Simulation summary

Crystal & Space group & Theory & Theoretical band gap E_g [eV] \\
\hline
ZnInAsTe & R3m & DD-r2SCANH with spin-orbit coupling & 0.92 \\
Pb3GeSe4 & Pm-3m & QSGW & 0.28 \\
Ga3Nb12BO36 & Cm & r2SCANh & 3.91 \\
YGa15Al16As32 & I-42m & r2SCANh & 1.95 \\
NbTe5 & Cmcm & optB86b-vdW & 0.00 \\
SnSb3 & R3m & r2SCAN+rVV10 & 0.00 \\
LuBi16Sc15O48 & R3 & r2SCANh & 4.27 \\
iridium monoboride & P-6m2 & r2SCAN & 0.00 \\